Computed values

r²SCAN molecular dynamics run on hydroxylated monoclinic HfO2(-111) (2.3 terminal and 2.3 bridging OH per nm²) with OH replaced by Cl at 3.1 per nm², recoil ejection of Hf from the surface, kick along the outward normal to the Hf atom, which has 5 Hf-O and 2 Hf-Cl bonds to the surface and lies 1.83 Å below the highest atom, 1.31 nm² cell at 0 K, one trajectory after a recoil of 20.13 eV, the departing fragment being the kicked atoms with any ligands that hung on them, less any that have broken away finished: greatest force pulling the departing fragment back = 8.24 eV/Å, rise of the departing fragment at the greatest force = 0.92 Å